CsPa3As4(0001) surface (R-3m) / GGA-PBE / γ_surf: 0.32 J/m^2
Ni3Al2Si (Cmmm), H interstitial / r²SCAN / single-atom hydrogen binding energy in the host: -0.77 eV / ΔV_rel(H_i): 3.0 Å^3 / Δμ_tot of the cell upon incorporation of a single H atom: 0.00 μB